First-principles data

formula; symmetry; system; theory; result
Co-Fe-Sn compound Co2FeSn; P4/mmm, No. 123; -; DFT (LDA); "electronic DOS in a window of about ±0.2 eV centered on the Fermi energy 1.093 states/eV per atom; Fermi-surface average of v_F 2.156 10⁵ m/s; degree of spin polarisation around E_F -60.03 %; largest local magnetic moment (spin contribution) 2.694 Bohr magnetons"
3R-TaS2; R3m, No. 160; (0001) biaxial strain, ε = -2%; optB88-vdW; "electronic DOS in a window of about ±0.2 eV centered on the Fermi energy 0.770 states/eV per atom; Fermi-surface average of v_F 2.620 10⁵ m/s; strain energy 13.71 meV/atom; avg. in-plane stress (+ = tension) -5.546 GPa"
ZrIn3; I4/mmm; +1.2% biaxial strain in the (001) plane; r²SCAN+D3(BJ)-ATM; "electronic DOS in a window of about ±0.2 eV centered on the Fermi energy 0.354 states/eV per atom; Fermi-surface average of v_F 6.459 10⁵ m/s; strain energy 3.984 meV/atom; avg. in-plane stress (+ = tension) 2.257 GPa"
Sc2LaNS2; P-3m1, No. 164; -; DFT-PBEsol; "electronic DOS in a window of about ±0.2 eV centered on the Fermi energy 0.344 states/eV per atom; Voigt–Reuss–Hill shear modulus 70.35 GPa; Young's modulus (Voigt–Reuss–Hill average) 176.5 GPa; stiffness matrix element C11 191.9 GPa; stiffness matrix element C12 71.25 GPa; stiffness matrix element C13 86.58 GPa"